Within DFT-r2SCAN, interstitial H next to interstitial O in diamond cubic Si (space group Fd-3m) (net spin 0 μB at charge +1 and 1 μB at charge 0) (remark: one charge is never the lowest (negative U); such values missed their lab check) is found to have a luminescence band width at 0 K for capture of an electron by the defect with charge +1 of 0.07 eV and a free-to-bound emission linewidth at 0 K (hole capture in charge state 0) of 0.10 eV.
Within HISS, silicon substituting for nitrogen (Si<sub>N</sub>) in wurtzite aluminum nitride (space group P6<sub>3</sub>mc, hexagonal) (spin-polarized, total moment 2 μB at charge state +1 and 1 μB at charge state 0) (remark: such values missed their lab check) is found to have a free-to-bound emission linewidth at 0 K (hole capture in charge state 0) of 0.50 eV.
Nickel substituting for hafnium (Ni<sub>Hf</sub>) in m-hafnium oxide (spin-polarized, total moment 2 μB at charge state 0 and 1 μB at charge state -1) was studied in DD-r2SCAN (remark: the spin is unsure; a lower electronic state was found; such values missed their lab check), where its luminescence band width at 0 K for capture of an electron by the defect with charge 0 equals 0.53 eV.
Lithium substituting for zirconium (Li<sub>Zr</sub>) in monoclinic zirconia (space group P2<sub>1</sub>/c, monoclinic) (spin-polarized, total moment 1 μB at charge state 0 and 0 μB at charge state -1) was studied in DD-r2SCAN (remark: such values missed their lab check), where its luminescence band width at 0 K for capture of an electron by the defect with charge 0 equals 0.61 eV.
Within DFT-r2SCAN, boron substituting for gallium paired with a gallium vacancy defect (B<sub>Ga</sub>–v<sub>Ga</sub>) in wurtzite gallium nitride (spin-polarized, total moment 1 μB at charge state -2 and 0 μB at charge state -3) (remark: such values missed their lab check) is found to have a free-to-bound emission linewidth at 0 K (hole capture in charge state -3) of 0.29 eV.
Within DD-r2SCAN, interstitial Fe in β-Si3N4 (space group P63/m) (net spin 3 μB at charge -1 and 2 μB at charge -2, in a metastable form at charge -2) (remark: such values missed their lab check) is found to have a free-to-bound emission linewidth at 0 K (hole capture in charge state -2) of 0.53 eV.
Within HISS, Mn on Si's site in 4H-SiC (space group P63mc) (on the quasi-cubic site of Si, net spin 3 μB at charge 0 and 4 μB at charge -1) (remark: such values missed their lab check) is found to have a luminescence band width at 0 K for capture of an electron by the defect with charge 0 of 0.42 eV and a free-to-bound emission linewidth at 0 K (hole capture in charge state -1) of 0.38 eV.
A vacancy of B in cubic BAs (space group F-43m) (net spin 2 μB at charge -1 and 1 μB at charge -2) was studied in DD-r2SCAN (remark: the spin is unsure; such values missed their lab check), where its luminescence band width at 0 K for capture of an electron by the defect with charge -1 equals 0.09 eV and its free-to-bound emission linewidth at 0 K (hole capture in charge state -2) equals 0.11 eV.
Hf on In's site next to a vacancy of O in InGaZnO4 (space group P2/m) (with its cations ordered, on the In site with 6 O neighbours at a mean 2.19 Å and the O site with 1 Ga + 3 In neighbours at a mean 2.15 Å, net spin 1 μB at charge +2 and 0 μB at charge +1, in a metastable form at charge +1) was studied in HISS (remark: one charge is never the lowest (negative U); the pair isn't bound at some charges; such values missed their lab check), where its free-to-bound emission linewidth at 0 K (hole capture in charge state +1) equals 0.47 eV.
Within HISS, N on Si's site in zinc-blende SiGe (space group F-43m) (an ordered alloy, net spin 1 μB at charge 0 and 0 μB at charge -1, in a metastable form at charge -1) (remark: the same atoms are lower as another defect; such values missed their lab check) is found to have a luminescence band width at 0 K for capture of an electron by the defect with charge 0 of 0.07 eV and a free-to-bound emission linewidth at 0 K (hole capture in charge state -1) of 0.08 eV.
Within DFT-HSE06, tungsten substituting for hafnium (W<sub>Hf</sub>) in HZO (space group Pc, monoclinic) (spin-polarized, total moment 0 μB at charge state +2 and 1 μB at charge state +1) (remark: the host also self-traps holes; such values missed their lab check) is found to have a free-to-bound emission linewidth at 0 K (hole capture in charge state +1) of 0.52 eV.
Within DFT-HSE06, Rh on Al's site in alpha-Al2O3 (space group R-3c) (net spin 0 μB at charge 0 and 1 μB at charge -1) (remark: such values missed their lab check) is found to have a luminescence band width at 0 K for capture of an electron by the defect with charge 0 of 0.84 eV and a free-to-bound emission linewidth at 0 K (hole capture in charge state -1) of 0.78 eV.